SrSnF6 (space group Fm-3m), (001) surface, 8.7 Å film by SCAN+rVV10 (remark: doubtful: it includes the strain energy of another functional's geometry) => surface energy γ 0.34 J m⁻²
intermetallic CaPdZnGa(11-20) (space group R3m, no. 160), film 6.5 angstroms in thickness by r2SCAN => surface energy γ 0.99 J m⁻²